Simulation summary

We ran GGA-PBEsol on ZnCN2 (#166) and found that its average electron effective mass is 0.69 m0.